Simulation summary

[HISS] monoclinic HfO2 (space group No. 14), substitutional Te impurity at the O site, on the O site with 3 Hf neighbours at a mean 2.08 Å, net spin 0 μB at charge +2 and 1 μB at charge +1 (remark: it has rearranged away from the named sites; one charge is never the lowest (negative U); such values missed their lab check): vertical emission energy if radiative (electron capture at charge +2) = 0.98 eV, vertical photoionization energy (electron release from charge +1) = 4.72 eV